Calculated properties

Hf2ZrN [Cmmm] | r2SCAN meta-GGA | average Bader charge of Hf 0.49 e | average Bader charge of Zr 1.03 e | average Bader charge of N -2.00 e
C18H22N2O4 [P-1] | r2SCAN+rVV10 | average Bader charge of C 0.30 e | average Bader charge of H 0.10 e | average Bader charge of O -1.26 e | average Bader charge of N -1.36 e
K3Sm2SbTe6 [C2/m] | r2SCAN+rVV10 | average Bader charge of K 0.79 e | average Bader charge of Sm 1.77 e | average Bader charge of Sb 0.77 e | average Bader charge of Te -1.11 e
Bi2CrO6 [P42/mnm] | r2SCAN meta-GGA | average Bader charge of Bi 2.40 e | average Bader charge of Cr 1.95 e | average Bader charge of O -1.12 e